Computed values

- amorphous gallium zinc oxide with an atomic Ga:Zn ratio of 1:1, O atom (bonded to 1 Ga and 2 Zn; 2.52 Å from the defect) at an O vacancy holding two H (charge +2; as one H on metal and a hydroxyl; the missing O was bonded to 2 Ga and 1 Zn; nearest metals Zn at 1.7 Å, Ga at 1.8 Å, Ga at 3.0 Å, Ga at 3.1 Å and Ga at 3.6 Å): r2SCAN (remark: not checked against measurements; a learned potential made the glass; includes a lasting rearrangement of the glass; without the cell's charged background, about 0.2 eV higher per unit of positive charge; with the core hole its sign may differ) initial-state chemical shift of the O 1s binding energy from its mean in the defect-free film -0.26 eV, initial-state contribution to the O 1s binding energy shift, referenced to the same atom with no defect present -0.02 eV
- amorphous indium gallium oxide with an atomic In:Ga ratio of 1:1, Ga atom (bonded to 4 O; 3.72 Å from the defect) at an O vacancy (charge 0; the missing O was bonded to 3 Ga; nearest metals Ga at 1.5 Å, Ga at 1.6 Å, Ga at 2.4 Å, In at 3.4 Å and Ga at 3.4 Å): HSE06 on r²SCAN geometries (remark: such values missed their lab check; a learned potential made the glass) ⁷¹Ga quadrupole coupling C_Q (eQV_zz/h) 17.2 MHz
- CH$_3$OH* → CH$_2$OH* + H* step on ruthenium(0001) carrying 3.1 preadsorbed N,N'-dimethylacetamidinate (Me-amd) ligands per nm², 1.59 nm² cell, Me-amd: N,N'-dimethylacetamidinate: r²SCAN+rVV10//rev-vdW-DF2 (remark: not checked against measurements) surface reaction energy ΔE, each adsorbate in its own cell -0.50 eV
- AlAu (space group No. 11), chlorine interstitial, with off-site displacement of a single Au atom, 92° between the a and c axes: RPBE + defect scattering theory (remark: not checked against measurements; less reliable, as a host atom has left its site; may depend on the cell's size) Tr(Δρ$_0$)/(3c) (c → 0) 28.8 μΩ cm per at.%
- bare ($\bar{1}$11) surface of monoclinic HfO$_2$, Hf atom (in C4H12HfN2; bonded to 2 N, and to 3 O of the surface) of the adsorbed product of the step Hf(NMe2)3* → Hf(NMe2)2* + NMe2* (earlier: Hf(NMe2)4 dissociates at its bond to NMe2), θ = 0.76 nm⁻²: HSE06 ΔSCF on r²SCAN+rVV10 geometries (remark: not checked against measurements; the product may have lower forms; less sure for a transition metal in a compound) Hf 4f7/2 core-level shift referenced to Hf bound to 4 N in gaseous TDMAH 0.61 eV
- TiO$_2$-terminated tetragonal SrTiO$_3$(001), initially bare, with 5.0 O per nm² each replaced by 2 Br, surface area of 1.21 nm² per cell: rev-vdW-DF2//r²SCAN+rVV10 (remark: a rebuilt layer, which a real surface needn't reach) E$_{vac}$(modified) − E$_{vac}$(unmodified), each relative to the potential deep in the slab 0.88 eV
- a regular O atom near the interface of Si4O5N2 on Si(001), 0.2 Å into the Si from interface 1, total charge +1, reaction: H in a bond of the channel → H on the interface's O: HSE06 (remark: one path at one site in one model; an end point may not be fully relaxed; the reactants have a lower arrangement; not checked against measurements) E$_{FS}$ − E$_{IS}$ -0.28 eV
- m-zirconium dioxide, defect pair of the hydrogen interstitial and tantalum at the zirconium position, ground-state structure at each charge state q: r2SCAN (remark: the pair may not be bound; not checked against measurements) E(+2/0) - E$_{VBM}$ 2.95 eV, dε(+2/0)/dP, referenced to the VBM 6 meV/GPa, pressure coefficient of the (+2/0) transition level relative to the conduction band, as depth below the CBM -6 meV/GPa
- gas-phase adduct of MoBr$_4$ with Si$_2$Cl$_6$ preceding the silylation step that forms Mo(SiCl$_3$)Br$_3$ and SiBrCl$_3$, triplet multiplicity: ωB97X-D3(BJ) length of the Mo–Br bond that is cleaved in the reaction 2.36 Å, Mayer bond order for the molybdenum–bromine bond that undergoes cleavage in the reaction 1.16, scissile Si–Si bond distance 2.31 Å, MBO(Si–Si), bond broken by the reaction 0.90, Mo-Si bond distance (bond that forms during the reaction) 4.99 Å, Mayer bond order of the new Mo–Si bond made by the reaction 0.00
- hydroxylated α-cristobalite SiO$_2$(101) (single silanols, 4.9 OH/nm²), band of the umbrella of CH3 bonded to C (mixed with the wag of CH2 bonded to C and N; 2 modes per cell) at the reacting site after the step O-H* + SiMe3(NEt2) → O-SiMe2(NEt2)* + CH4, in-plane cell area of 1.6 nm²: r²SCAN+rVV10 (remark: such values missed their lab check in r2SCAN+rVV10; the product may have lower forms) intensity-weighted band center in the harmonic approximation 1395 1/cm
- Zn$_3$MgSe$_4$ (space group No. 215), arsenic at the zinc position, ordered alloy, under the most favorable growth conditions for the defect, Δμ_As = -0.01 eV and Δμ_Zn = -1.48 eV relative to the elemental phases: r²SCAN with HSE06 band edges (remark: not checked against measurements) formation energy (charge +2, Fermi level at VBM) -0.09 eV, formation energy (charge +1, Fermi level at VBM) 0.09 eV, formation energy (charge 0, Fermi level at VBM) 1.84 eV, formation energy (charge -1, Fermi level at VBM) 4.12 eV, formation energy (charge -2, Fermi level at VBM) 7.00 eV, formation energy (charge -3, Fermi level at VBM) 10.26 eV
- amorphous Ga-Zn oxide (Ga:Zn = 2:1), O atom (bonded to 2 Ga and 1 Zn; 3.89 Å from the defect) at interstitial H (charge -1; as H on metal; nearest metals Ga at 1.6 Å, Zn at 1.8 Å, Ga at 2.9 Å, Ga at 3.2 Å and Zn at 3.2 Å): r2SCAN (remark: not checked against measurements; a learned potential made the glass; usually not the lowest form at this charge; without the cell's charged background, about 0.2 eV higher per unit of positive charge; with the core hole its sign may differ) initial-state chemical shift of the O 1s binding energy from its mean in the defect-free film -0.31 eV, initial-state contribution to the O 1s binding energy shift, referenced to the same atom with no defect present -0.28 eV